First-principles data

According to transition-state theory with Eckart tunneling on ωB97M-V//ωB97X-D3(BJ), the ligand-exchange pathway from W(CH3)6 + Si2H6 to WH(CH3)5 + CH3SiH2SiH3 in the gas phase (remark: not checked against measurements) has a base-10 logarithm of the limiting high-pressure rate constant k∞ in cm³ molecule⁻¹ s⁻¹ at 100 °C of -24.7, a base-10 logarithm of the limiting high-pressure rate constant k∞ in cm³ molecule⁻¹ s⁻¹ at 200 °C of -22.9, a base-10 logarithm of the limiting high-pressure rate constant k∞ in cm³ molecule⁻¹ s⁻¹ at 300 °C of -21.7 and a base-10 logarithm of the limiting high-pressure rate constant k∞ in cm³ molecule⁻¹ s⁻¹ at 400 °C of -20.8. According to transition-state theory with Eckart tunneling on PW6B95-D3(BJ)//ωB97X-D3(BJ), the ligand-exchange pathway from AlH(CH3)Cl + SiH4 to AlH2Cl + SiH3CH3 in the gas phase (remark: not checked against measurements) has a base-10 logarithm of the limiting high-pressure rate constant k∞ in cm³ molecule⁻¹ s⁻¹ at 100 °C of -27.4, a base-10 logarithm of the limiting high-pressure rate constant k∞ in cm³ molecule⁻¹ s⁻¹ at 200 °C of -24.6, a base-10 logarithm of the limiting high-pressure rate constant k∞ in cm³ molecule⁻¹ s⁻¹ at 300 °C of -22.7 and a base-10 logarithm of the limiting high-pressure rate constant k∞ in cm³ molecule⁻¹ s⁻¹ at 400 °C of -21.3. At the transition-state theory with Eckart tunneling on ωB97M-V//ωB97X-D3(BJ) level, the gas-phase ligand exchange Rh(acac)(cod) + Al(CH3)2Cl → Rh(cod)Cl + Al(acac)(CH3)2 (acac: acetylacetonate, cod: 1,5-cyclooctadiene) (remark: not checked against measurements; overstated, as the saddle lies below the reactants) shows a base-10 logarithm of the limiting high-pressure rate constant k∞ in cm³ molecule⁻¹ s⁻¹ at 100 °C of -11.6, a base-10 logarithm of the limiting high-pressure rate constant k∞ in cm³ molecule⁻¹ s⁻¹ at 200 °C of -12.6, a base-10 logarithm of the limiting high-pressure rate constant k∞ in cm³ molecule⁻¹ s⁻¹ at 300 °C of -13.2 and a base-10 logarithm of the limiting high-pressure rate constant k∞ in cm³ molecule⁻¹ s⁻¹ at 400 °C of -13.7. At the transition-state theory with Eckart tunneling on PBE0-D3(BJ)//ωB97X-D3(BJ) level, the ligand-exchange pathway from Nb(CH3)3Cl2 + Zn(C2H5)2 to Nb(C2H5)(CH3)2Cl2 + Zn(C2H5)(CH3) in the gas phase (remark: not checked against measurements; a lower saddle may exist) shows a base-10 logarithm of the limiting high-pressure rate constant k∞ in cm³ molecule⁻¹ s⁻¹ at 100 °C of -20.2, a base-10 logarithm of the limiting high-pressure rate constant k∞ in cm³ molecule⁻¹ s⁻¹ at 200 °C of -19.4, a base-10 logarithm of the limiting high-pressure rate constant k∞ in cm³ molecule⁻¹ s⁻¹ at 300 °C of -18.8 and a base-10 logarithm of the limiting high-pressure rate constant k∞ in cm³ molecule⁻¹ s⁻¹ at 400 °C of -18.4.